We ran WC on B6P (boron subphosphide) (R-3m) (under biaxial strain of -1.2% in the (0001) plane) and found that its effective mass of electrons is 0.38 m0.

When rock-salt calcium selenide (Fm-3m) is calculated with optB88-vdW, the effective mass of electrons is 0.39 m0.

When GaN2Y (P-4m2) (under biaxial strain of +0.75% in the (110) plane) is calculated with PBEsol, the effective mass of electrons is 0.22 m0.

Experimentally, SiC (F-43m) has an electron mass of 0.31 m_e (zincblende). When 3C-silicon carbide is calculated with r2SCAN, the effective mass of electrons is 0.29 m0.

We ran WC on rock-salt sodium chloride (Fm-3m) and found that its effective mass of electrons is 0.39 m0.

As measured, unstrained GaAs (cubic (Td), F-43m) has an electron mass of 0.066 m_e (single crystal). When cubic gallium arsenide ([110], [001] shear strain component = +2.25%) is calculated with PBEsol (remark: doubtful: the gap is so narrow that the bands may be inverted), the effective mass of electrons is 0.02 m0.

When CdAs2 (I4122) at ambient pressure is measured, the electron mass is 0.2 m_e. When CdAs2 (cadmium diarsenide) (I4_122) (under 1.5 GPa) is calculated with r2SCAN+D4, the effective mass of electrons is 0.22 m0.

When AgBr2Na (P4/mmm) is calculated with PBE, the effective mass of electrons is 0.23 m0.